Computed values

Q: What does LDA give for ordered Al0.5Ga0.5P0.5Sb0.5 (Cc) (remark: doubtful)?
A: The effective mass of electrons is 0.30 m0.

Q: What does GGA-PBEsol give for Cs2AgRhCl6 (P-3m1)?
A: The effective mass of electrons is 1.50 m0.